{"formula": "SiHI2/CoSi(100) adsorption system (Co/Si-terminated, 3.4 CH2CHCH2/nm² preadsorbed)", "case": "1.17 nm² cell", "xc": "rev-vdW-DF2", "remark": "the layer rearranges into a higher form than its reference, and a lower one may exist", "shortest bond from adsorbate I to surface Co [Å]": 2.61, "shortest bond from adsorbate I to surface Si [Å]": 3.06, "shortest bond from adsorbate Si to surface Co [Å]": 2.20, "shortest bond from adsorbate Si to surface Si [Å]": 2.89, "longest I-Si bond length within the adsorbate [Å]": 2.77, "Si-H bond length within the adsorbate [Å]": 1.49}